Computed values

compound; case; theory; remark; result
Ru(CH3C(CH2)CC(CH2)CH3)* on Ru(10-11); -; r2SCAN+rVV10//rev-vdW-DF2; the same calculation in rev-vdW-DF2 missed its lab check; formation energy (against Ru(s), CH4(g) and H2(g)) 5.52 eV
Cl at the Σ3 (111)[1-10] symmetric tilt grain boundary in bcc Mo; 1.45 solute atoms per nm²; DFT-r2SCAN; this method missed its lab check; segregation energy from its most stable site in bulk Mo (negative if bound) (most stable site) -1.93 eV
(0001) facet of a graphite crystal; one impact of a neutral 36 eV Ar atom, incident along the normal, aimed at a point 0.1 Å from the highest C atom, on a line that passes 0.10 Å from C at the top and 1.36 Å from C at the top, slab at 0 K, at the moment of the greatest force on the projectile; r2SCAN+rVV10 on r2SCAN geometries; "not checked against measurements; one trajectory, not a mean"; potential energy (relative to the slab at rest and the projectile far away) 18.17 eV
pair of neutral Al and Sb atoms in vacuum; lowest electronic state found, head-on collision, by centre-of-mass energy; scalar-relativistic r2SCAN; not checked against measurements; "distance of closest approach (at 1 eV) 1.927 Å; distance of closest approach (at 3 eV) 1.803 Å; distance of closest approach (at 10 eV) 1.584 Å; distance of closest approach (at 30 eV) 1.317 Å; distance of closest approach (at 100 eV) 1.020 Å; distance of closest approach (at 300 eV) 0.786 Å"
an O vacancy near the interface of amorphous Al2O3 on amorphous SiO2; 1.7 Å into the amorphous SiO2 from interface 1, at a site bonded to 2 Si; DFT-HSE06; "one site in one model; a metastable level; this method missed its lab check"; "transition level above valence band of amorphous Al2O3 (+1/0) 2.33 eV; transition level below conduction band of amorphous Al2O3 (+1/0) 3.10 eV; transition level above valence band of amorphous SiO2 (+1/0) 2.85 eV; transition level below conduction band of amorphous SiO2 (+1/0) 4.62 eV"
melt-quenched amorphous InGaZnO4 (quench rate 3 K/ps); "O atom (neighbours Zn at 1.94 Å (which has 5 O), Zn at 2.01 Å (4 O), In at 2.13 Å (5 O), Zn at 2.14 Å (4 O); 2.44 Å from the defect) at interstitial H (charge -1; as H on metal; nearest metals Zn at 1.6 Å, Zn at 1.7 Å, Ga at 2.7 Å, In at 2.9 Å and In at 3.3 Å)"; LAK ΔSCF on r2SCAN geometries; "not checked against measurements; a learned potential made the glass; usually not the lowest form at this charge; without the cell's charged background, about 0.2 eV higher per unit of positive charge"; core-level O 1s binding-energy shift (relative to its element's mean in the defect-free film) -0.84 eV
the gas-phase dissociative electron attachment e⁻ + SiMe(OEt)3 → Si(OEt)3⁻ + CH3; -; B2GP-PLYP-D3(BJ)//ωB97X-D3(BJ); not checked against measurements; thermochemical threshold energy at 0 K 2.70 eV
homogeneous gas reaction in which WF6 and SiH2Cl2 swap ligands to yield WClF5 and SiH2ClF; -; ωB97X-D3(BJ); -; "W-Cl distance (new bond in the first product) 2.26 Å; W-Cl Mayer bond order (new bond in the first product) 1.21; Hirshfeld charge on the W in the first product 0.91 e; Si-F distance (new bond in the second product) 1.59 Å; Si-F Mayer bond order (new bond in the second product) 1.11; Hirshfeld charge on the Si in the second product 0.44 e"
the reaction NH2N* → NH2* + N* on Ni(111); -; harmonic transition-state theory on r2SCAN+rVV10//rev-vdW-DF2; the same calculation in rev-vdW-DF2 missed its lab check on barriers; "log10 of the forward rate constant in s⁻¹ (200 °C) 3.9; log10 of the forward rate constant in s⁻¹ (300 °C) 5.3; log10 of the forward rate constant in s⁻¹ (400 °C) 6.4; log10 of the backward rate constant in s⁻¹ (300 °C, per site at unit coverages) -2.6"
B replacing Al at the 180° (10-10) DW in wurtzite-phase AlN; the zigzag inversion boundary IDB*, at -2% biaxial strain across the polar axis, charge 0, one defect per 92 Å² of wall; HSE06 on r2SCAN+rVV10 geometries; not checked against measurements; "binding energy to the wall (positive if they attract) 0.237 eV; size of its energy difference between the two domains 0.000 eV"
O-vacancy defect in a-In-Ga-Zn-O of metal composition In:Ga:Zn = 2:1:2 (atomic); -; DFT-r2SCAN; "a learned potential made the glass; probably too shallow; leaves out levels buried in the valence band; some of its traps are shallow in r2SCAN, and may ionise in a larger cell"; standard deviation over sites of the filled Kohn-Sham defect level (charge 0) 0.28 eV
gas-phase reaction Hf(OMe)3(OEt) → Hf(OMe)3 + OEt; -; PBE0-D3(BJ); -; "Hf-O distance to the leaving ligand in the reactant 1.916 Å; total Wiberg-Mayer bond order to the leaving ligand 0.97; relaxed force constant of the bond that breaks 399 N/m; Bader charge on the leaving ligand in the reactant -0.67 e; electronic dissociation energy to unrelaxed fragments 506 kJ/mol"